DFT results

[SCAN] Mo₃WSeSTe₆ (Pm) (remark: doubtful: it includes the strain energy of another functional's geometry): ΔH_mix relative to WMo₃Se₂Te₆ (Pm) and WMo₃S₂Te₆ (Pm) = -0.695 meV per atom